First-principles data

- MgSiAsP (I212121): r2SCAN+rVV10 calculated band gap 1.48 eV